DFT results

SCAN predicts that Zr2TiPtSi4 (Pm, #6) (under biaxial strain of -1% in the (100) plane) has a calculated E_g of 0.00 eV. PBE0@PBE gives Ba2CdO3 (C2/c, #15) (at the lattice parameters of Ba2ZnO3) a calculated E_g of 4.55 eV. r²SCAN predicts that ZrSi2CGe2 (P3m1, #156) has a calculated E_g of 0.00 eV. PBE0 predicts that Al3PAsSb (P3m1, #156) has a calculated E_g of 1.89 eV. GGA-PBE gives Ir2GeSi (P2_1, #4) (under biaxial strain of -1.5% in the (001) plane) a calculated E_g of 0.00 eV. r²SCAN predicts that Mn3Co6Ga2Sb (P-3m1, #164) has a calculated E_g of 0.00 eV. rev-vdW-DF2 gives Al2CTe (R3m, #160) (+4.5% [1-100]/[0001] shear strain) a calculated E_g of 0.00 eV. BLYP predicts that HfZrO4 (Pmmn, #59) (under uniaxial strain of +1% in the [010] direction) has a calculated E_g of 4.13 eV. HSE predicts that a freestanding sheet of WMoS2Se2 has a calculated E_g of 2.29 eV. PBE+U predicts that K2TaNbO6 (R3m, #160) has a calculated E_g of 2.28 eV. Experimentally, KTa0.5Nb0.5O3 (alloy) has a band gap of 3.6 eV. GGA-PBE gives YTaO4 (P-4m2, #115) (at 4.5 gigapascals) a calculated E_g of 2.43 eV. Measurements on YTaO4 (phase not stated) find an optical gap of 5.1 eV (undoped, absorption and luminescence spectra). TPSS predicts that Nb2AsP (Imm2, #44) ((001)-plane biaxial strain: +2%, cell clamped out of plane) has a calculated E_g of 0.00 eV.